SrCaSn2O6 (Fm-3m) / B3LYP (remark: doubtful: it includes the strain energy of another functional's geometry) / energy of mixing ΔE_mix (reference states: CaSnO3 and SrSnO3, both in space group Pm-3m) 1.671 meV atom⁻¹
Pt4Te7S (P3), Se substituting for Te (site 2 of 3), 1 in 21 / optB88-vdW (remark: doubtful: it includes the strain energy of another functional's geometry) / substitution energy E_sub -0.03 eV
LiTi3S6 (P-3m1, No. 164), Hf_Ti (site 2 of 2), 1 of 9 replaced / r2SCAN meta-GGA (remark: doubtful: it includes the strain energy of another functional's geometry) / substitution energy E_sub -0.74 eV
(11-20)-oriented Ba2Li2CS surface (P-6m2, No. 187), d_slab = 8.3 Å / PBE0@PBE / CBM depth below vacuum 1.93 eV
In2GaAlN4 (I-4), neutral In-on-Ga antisite, 32-atom cell, from the pure elements / DFT (PBEsol) / defect formation energy 1.44 eV
α-cristobalite-like CO2 (P41212, No. 92) / HSE06 hybrid DFT / calculated E_g 8.90 eV
(010)-oriented In3Al2P3As2 surface (Cm, No. 8), d_slab = 8.2 Å / DFT (PBEsol) / valence band maximum below the vacuum level 5.29 eV
GaAlN2 (P3m1, No. 156) / DFT-LDA / calculated width of the largest electronic gap close to E_F 2.816 eV / calculated E_gap (HOMO-LUMO) 2.816 eV
B4PN3, sheet / DFT-LDA (remark: doubtful: the cell and its end members may not have kept one structure) / enthalpy of mixing from the two-dimensional end members BN and BP of the same structure type 372.8 meV atom⁻¹
Te2Se (C2) / PBE+D3(BJ) / ω_max(Γ) of the simulation cell 168.2 cm^-1 / ΔE_mix vs. P3121 Te and P3121 Se -22.56 meV atom⁻¹
sinoite (Si2N2O), (010) facet, d_slab = 11.0 Å / DFT (PBEsol) / γ_surf 2.17 J/m^2
Ag3NbS4 (P-43m, No. 215) / DFT (PBEsol) / orientationally averaged effective hole mass (harmonic average) 0.708 m0 / G_H 14.62 GPa / aggregate Young's modulus Y (VRH) 37.70 GPa / single-crystal elastic constant C11 66.31 GPa / single-crystal elastic constant C12 11.49 GPa / single-crystal elastic constant C44 9.34 GPa
Hf2N2O (C2/c, No. 15) / PBE0@PBE / calculated E_g 4.02 eV
CsLiBrCl (P4/nmm, No. 129) / DFT (PBEsol) / average volume per atom 30.1 Å^3/atom
(101)-oriented Ni2B surface (I4/mcm, No. 140), d_slab = 4.8 Å / DFT (PBE) (remark: doubtful: it includes the strain energy of another functional's geometry) / γ_surf 2.40 J/m^2
(0001)-oriented beta-Ge3N4 surface, d_slab = 7.8 Å / DFT (PBE) / calculated E_g 0.70 eV
trigonal Te (P3221), I substituting for Te, under +1% of biaxial strain in the (0001) plane, 5.56% I / PBE+D3(BJ) / lattice parameter along the a axis 4.353 angstrom / c-axis lattice parameter 5.934 angstrom / average of the 2 shortest interatomic distances from the doping site 3.171 angstrom / relative change in mean atomic volume 0.598 %
NbVN2 (P3m1, No. 156) / PET-OMat-S (machine-learned potential) / G_H 30.19 GPa / aggregate Young's modulus Y (VRH) 86.53 GPa / single-crystal elastic constant C11 244.8 GPa / single-crystal elastic constant C12 188.7 GPa / single-crystal elastic constant C13 200.3 GPa / single-crystal elastic constant C33 295.0 GPa
(100)-oriented Al5PAs4 surface (I-4, No. 82), d_slab = 8.9 Å / DFT (PBEsol) / calculated direct band gap 0.593 eV
Sc4InN5 (I4/mmm, No. 139) / DFT (PBEsol) / lattice parameter along the a axis 3.185 angstrom / c-axis lattice parameter 22.66 angstrom / mass density 5.269 g/cm^3 / average nearest-neighbor distance ⟨d_NN⟩ 2.222 angstrom / shortest nearest-neighbor distance 2.197 angstrom
CoAl, (110) film, about 8 Å thick, with Ti for the outermost Al / DFT (PBEsol) / WF 4.74 eV
Bi4Te3Se3, Te_Se⁰ (3-fold site) in a sheet, simulation box of 20 atoms / HSE06 hybrid DFT / calculated width of the largest electronic gap close to E_F 1.377 eV / calculated E_gap (HOMO-LUMO) 1.377 eV
GeSi3 (P3m1, No. 156), Al_Si (next to 1 Ge and 3 Si), 1 of 27 replaced / DFT (PBEsol) (remark: doubtful) / substitution energy E_sub 0.55 eV
(110)-oriented Fe2CoNi surface (P4/mmm, No. 123), d_slab = 6.1 Å / DFT (PBEsol) / net magnetization 2.02 μ_B/atom
MgZn3I8 (P-3m1, No. 164) / PET-MAD-S 1.6+D3(BJ) (machine-learned potential) / G_H 11.21 GPa / aggregate Young's modulus Y (VRH) 28.36 GPa / single-crystal elastic constant C11 55.41 GPa / single-crystal elastic constant C12 21.38 GPa / single-crystal elastic constant C13 5.86 GPa / single-crystal elastic constant C33 24.77 GPa
(100)-oriented In3GaTe4 surface (I-42m, No. 121), d_slab = 4.1 Å / r2SCAN meta-GGA / CBM depth below vacuum 4.31 eV
AlIn2Ga3As6 (P31m, No. 157) / DFT (PBEsol) / mass density 5.186 g/cm^3 / average nearest-neighbor distance ⟨d_NN⟩ 2.475 angstrom / lattice parameter along the a axis 7.081 angstrom / c-axis lattice parameter 6.748 angstrom / mean bond length at the In site for 4-fold coordination 2.604 angstrom / mean bond length at the Al site for 4-fold coordination 2.436 angstrom
Ge3Si2C (P3m1), neutral O interstitial, 24-atom cell, from the pure elements / DFT (PBEsol) / defect formation energy -3.43 eV
Ca2PbO4 (Pbam), (010) surface, 5.0 Å film / HSE06@PBE / calculated direct band gap 3.094 eV
Cu2S, (001) film, thickness ~8 Å, Ag replacing the outermost Cu atoms / r2SCAN meta-GGA / calculated direct band gap 0.865 eV
(10-10)-oriented HfZr surface (R-3m, No. 166), d_slab = 6.3 Å / PET-OMAD-S (machine-learned potential) / γ_surf 1.71 J/m^2
Co2Ag (I4/mmm), (110) surface, 7.5 Å film / DFT (PBEsol) / average nearest-neighbor distance ⟨d_NN⟩ 2.392 angstrom / film thickness (nucleus to nucleus) 5.992 angstrom / shortest nearest-neighbor distance 2.246 angstrom